CsPbBr3 (Amm2, No. 38) | LDA | ΔEf: -1.53 eV/atom
InAlNSb (R3m, No. 160) | PBE | atomic volume: 22.3 Å³/atom